Cs2HgRu(CN)6 in Fm-3m, (111) surface / r²SCAN / surface energy per unit area 0.34 J m⁻²
NaTaTe2 in P63/mmc, (0001) surface / r²SCAN / surface energy per unit area 0.52 J m⁻²
Th5Ag2Sb in I4/mcm / r2SCAN+rVV10 / computed bandgap 0.00 eV
NiAgAl in P4mm / r²SCAN / modulus of elasticity in shear 55 GPa / E 145 GPa
Cd4BeS5 in I-4, No. 82 / G0W0 with spin-orbit coupling / computed bandgap 2.90 eV
NaSr3SiS3 in Pban / HSE06 / computed bandgap 1.53 eV
NbPd2 in I4/mmm, No. 139 / r²SCAN / heat of formation -0.39 eV atom⁻¹
Ra2CeO4 in I4/mmm / r²SCAN / mass per unit volume 7.81 g/cc / signed distance to the hull of all other phases (positive above) -7 meV atom⁻¹ / cohesive energy of the solid 5.75 eV atom⁻¹
Sc2GaAlTe6 in Cm, interstitial H / r2SCAN, against HSE06's band edges / donor ionisation energy (EC − ED) 0.50 eV / deepest defect level measured from the nearest band edge 0.40 eV / acceptor energy level EA measured from the top of the valence band 0.40 eV / formation energy of H_i⁺ at the VBM 0.75 eV
PdTiF8 in C2, No. 5 / HSE06 / computed Eg^dir 3.65 eV / computed energy gap including spin-orbit interaction 3.52 eV
BeGaAlO4 in Imma, (211) surface / r²SCAN / surface energy per unit area 1.71 J m⁻²
MgTiTeO6 in P42nm, No. 102 / r²SCAN / mass per unit volume 5.08 g/cc / signed distance to the hull of all other phases (positive above) -19 meV atom⁻¹ / cohesive energy of the solid 5.17 eV atom⁻¹